Simulation summary

Task: estimate the RPBE result for interphase-boundary diffusion of Hf along coincidence-matched Cu(111)/Ta-terminated WC-prototype TaN(0001) (4:3 supercell match, relative rotation 30°, with the strain (-0.6% and -0.6%) applied to TaN) (remark: the same calculation in r2SCAN missed its lab check; an idealized interface).
Answer: substitutional Hf energy relative to the most stable Hf site there 0.00 eV, ΔE(Hf_Cu–V_Cu) vs. the lowest-energy Hf configuration there 0.08 eV and excess energy of interstitial or interstitialcy Hf over the most favorable Hf state there 0.39 eV

Q: What does RPBE give for Hf diffusion along the coincidence interface of Cu(111) with bcc Ta(110) (14:10 lattice match, 10.2° rotation, strains of 3.1% and -2.7% in Ta) (remark: the same calculation in r2SCAN missed its lab check; an idealized interface)?
A: The substitutional Hf energy relative to the most stable Hf site there is 0.00 eV and the ΔE(Hf_Cu–V_Cu) vs. the lowest-energy Hf configuration there is 0.13 eV.

Q: What does r2SCAN give for bulk diffusion of Hf in Rh (remark: this method missed its lab check)?
A: The substitutional Hf energy relative to the most stable Hf site there is 0.00 eV and the ΔE(Hf_Rh–V_Rh) vs. the lowest-energy Hf configuration there is 1.66 eV.